Computed values

r2SCAN meta-GGA predicts that europium chlorapatite (Eu₅(PO₄)₃Cl) has an elastic constant (C11) of 122 GPa, an elastic constant (C12) of 39.9 GPa, an elastic constant (C13) of 58.0 GPa, an elastic constant (C33) of 159 GPa and an elastic constant (C44) of 41.2 GPa.
r2SCAN meta-GGA gives fingerite (Cu₁₁V₆O₂₆) an elastic constant (C44) of 46.5 GPa, an elastic constant (C55) of 52.7 GPa, an elastic constant (C66) of 39.2 GPa, an elastic constant (C14) of 0.8 GPa, an elastic constant (C15) of 0.3 GPa and an elastic constant (C16) of 8.4 GPa.
r2SCAN meta-GGA gives Cu₃TaTeS₃ (R3m) an elastic constant (C11) of 72.9 GPa, an elastic constant (C12) of 20.4 GPa, an elastic constant (C13) of 29.5 GPa, an elastic constant (C33) of 74.0 GPa, an elastic constant (C44) of 33.3 GPa and an elastic constant (C14) of 4.8 GPa.
r2SCAN meta-GGA predicts that barium titanium germanate (P4bm) has an elastic constant (C11) of 155 GPa, an elastic constant (C12) of 91.9 GPa, an elastic constant (C13) of 43.5 GPa, an elastic constant (C33) of 89.3 GPa, an elastic constant (C44) of -0.4 GPa and an elastic constant (C66) of 54.8 GPa.
r2SCAN+rVV10 predicts that AgTe (C2/m) has an elastic constant (C11) of 89.1 GPa, an elastic constant (C12) of 30.5 GPa, an elastic constant (C13) of 25.7 GPa, an elastic constant (C22) of 117 GPa, an elastic constant (C23) of 11.8 GPa and an elastic constant (C33) of 45.8 GPa.
r2SCAN meta-GGA gives La₂CoNi₃Sb₄ (P-4m2) an elastic constant (C11) of 153 GPa, an elastic constant (C12) of 69.1 GPa, an elastic constant (C13) of 76.1 GPa, an elastic constant (C33) of 158 GPa, an elastic constant (C44) of 53.4 GPa and an elastic constant (C66) of 51.4 GPa.
r2SCAN meta-GGA predicts that Pd2Cu2AgAu2 (C2/m) has an elastic constant (C46) of -10.2 GPa.
r2SCAN meta-GGA predicts that BaMg2(PO4)2 (R-3) has an elastic constant (C15) of -4.4 GPa.